DFT results

reaction SeCl(NCO)(g) → Se(NCO)(g) + Cl(g) / r2SCAN-D4//ωB97X-D3(BJ) (remark: not checked against measurements) / bond dissociation energy at 0 K: 2.52 eV
gaseous SiBr3, name: tribromosilyl radical / ωB97M-V without VV10//ωB97X-D3(BJ) / dipole moment: 0.50 D
bare monoclinic-phase HfO2 (-111) substrate, surface O atom (bonded to 2 Hf, and to Hf of the adsorbate; level with the adsorbate-free surface's top heavy atom) beside the adsorbed product of the step HfCp(NMe2)3 → Hf(C5H5)(NMe2)2* + NMe2*, adsorbed at an areal density of 0.76/nm² / r2SCAN on r2SCAN+rVV10 geometries (remark: the product may have lower forms) / Bader charge of O (ground state): -1.26 e / Bader charge of O (with the core hole, counting its charge): -0.77 e
dimerized Si(100)-(2×1) surface saturated with one H atom per dimer atom, reaction SiH3Me → SiH2Me* + H* (opening one of the surface's Si-Si bonds; SiH3Me = methylsilane), in-plane cell area 1.18 nm², pressure of the gas 10 Pa / transition-state theory on r2SCAN+rVV10 (remark: this method missed its lab check on sticking probabilities) / log10 of the net rate per site in s⁻¹, ignoring competing reactions (150 °C): -22.6 / log10 of the net rate per site in s⁻¹, ignoring competing reactions (250 °C): -17.9 / log10 of the net rate per site in s⁻¹, ignoring competing reactions (350 °C): -14.6 / log10 of the net rate per site in s⁻¹, ignoring competing reactions (450 °C): -12.3
amorphous Si3N4 with 4.3 NH2 and 4.3 NH per nm², Mo(CO)6 adsorbed on a full inhibitor layer of HCOOH (bound by HCOOH + NH2* → CHO2* + NH3; 4.3 per nm²), less one molecule per cell,, 1.16 nm² cell / r2SCAN+rVV10 (remark: not checked against measurements; one patch of a glass that a learned potential made; the slab has a lower form) / molecular adsorption energy (negative if bound): -0.67 eV
dmap adsorbed on Al-terminated θ-CuAl2(001) precovered with 2.7 dmap per nm², 1.83 nm² cell, dmap: 1-dimethylamino-2-propoxide / optB88-vdW//rev-vdW-DF2 (remark: the same calculation in rev-vdW-DF2 missed its lab check on clean surfaces; the surface itself rearranges; the layer rearranges into a higher form than its reference, and a lower one may exist; the search may have missed a lower arrangement of the layer; the clean surface's cell may differ in width) / change in adsorption energy from the clean surface (positive if weaker): 1.99 eV
solid Al(C2H6Te)Br3 (C2H6Te has SMILES C[Te]C), molecular crystal, space group Pbcm, 4 formula units per primitive cell / PBE0-D4//rev-vdW-DF2 (remark: the same calculation in rev-vdW-DF2 missed its lab check on differences between like compounds; melting and decomposition are ignored; this method overstates metal-organics' vapor pressures, on average over tenfold) / log10 of the vapor pressure in Pa (25 °C): -2.4 / log10 of the vapor pressure in Pa (75 °C): 0.2 / log10 of the vapor pressure in Pa (125 °C): 2.2 / log10 of the vapor pressure in Pa (175 °C): 3.7 / sublimation temperature at a vapor pressure of 1 Torr: 395 K
the aqueous cleavage of the Si-F bond of Si(OH)3-F by water, 3 further explicit waters, in pure water, associative path / PBE0-D3(BJ)/SMD//B3LYP-D4 (remark: this method missed its lab check; the change with temperature is unreliable) / log10 of the Eyring rate per bond in s⁻¹ (80 °C, in pure water): 0.3 / log10 of the Eyring rate per bond in s⁻¹ (160 °C, in pure water): 0.9
regular Zn–O bond near the interface between amorphous InGaZnO4 and amorphous SiO2 on top of it, 0.6 Å into the amorphous SiO2 from interface 1, total charge 0, reaction: Zn-O + H2O → Zn-OH + H-O / HSE06 hybrid DFT (remark: one path at one site in one model; the bonds that change differ from those named; not checked against measurements) / forward barrier: 2.12 eV / reverse barrier: 0.28 eV / reaction energy (final less initial state): 1.83 eV
the reaction CH2OH* → CHOH* + H* on Si-terminated hexagonal MoSi2(10-11) / rev-vdW-DF2 / C-H distance in the transition state (breaking bond): 1.70 Å / magnitude of the transition state's imaginary frequency (rigid slab): 822 cm-1 / net Bader charge on the adsorbate in the transition state: -0.87 e / zero-point correction to the forward barrier: -0.18 eV
SiH3OC(CH3)(CHC(CH3)(O)) adsorbed on Ni(111) / detailed balance with unit sticking on rev-vdW-DF2 (remark: this method missed its lab check on binding energies; a lower, chelated state may have been missed; some starts fell apart, so it may be short-lived) / log10 of the desorption rate constant in s⁻¹ (200 °C): 9.2 / log10 of the desorption rate constant in s⁻¹ (300 °C): 10.6 / log10 of the desorption rate constant in s⁻¹ (400 °C): 11.5
reaction Ir(EtCp)(cod)* → Ir(cyclo[C(CHCH3)CHCHCHCH])(cod)* + H* on Ir(111) precovered with 0.6 (EtCp) per nm², 1.61 nm² cell, cod: 1,5-cyclooctadiene / optB88-vdW//rev-vdW-DF2 (remark: the same calculation in rev-vdW-DF2 missed its lab check on clean surfaces' barriers; any barrier to entering the layer is left out) / energy of the transition state relative to the gas-phase reactant: -0.53 eV
freestanding 5-cation-layer (001) slab cleaved from bulk C2/m β-Ga2O3, pristine surface, indexed using lattice parameters 12.2, 3.0 and 5.8 Å / r2SCAN+rVV10 (remark: not checked against measurements) / surface energy (mean of both faces): 1.80 J/m² / energy relative to the bulk β (C2/m) phase: 418.9 meV per cation / magnitude of the difference between its faces' vacuum levels: 0.15 eV
low-density amorphous InGaZnO4 (mass density 5.24 g/cm³) containing an H_i defect, charge: +1, geometry: hydroxyl, O–Ga: 1.88 Å, O–In: 2.18 Å, H to next O: 2.25 Å / r2SCAN meta-GGA (remark: a learned potential made the glass; this method's wavenumbers just missed their lab check) / harmonic O-H stretch wavenumber: 3692 cm-1 / O-H bond length: 0.969 Å / Bader charge of H: 0.60 e
CHCN* → CH* + CN* on Si-terminated CoSi2(111) / harmonic transition-state theory on rev-vdW-DF2 (remark: this method missed its lab check on barriers) / log10 of the forward rate constant in s⁻¹ (200 °C): -1.1 / log10 of the forward rate constant in s⁻¹ (300 °C): 1.4 / log10 of the forward rate constant in s⁻¹ (400 °C): 3.1 / log10 of the backward rate constant in s⁻¹ (300 °C, per site at unit coverages): 8.6
4H-silicon carbide, diffusion of Si-site Ge via Si vacancies, path: the lowest for long-range travel, charge 0 / HSE06 hybrid DFT (remark: a rival form or path lies close; the pair may not be bound; not checked against measurements) / migration volume (positive if pressure raises the barrier): 10.8 Å³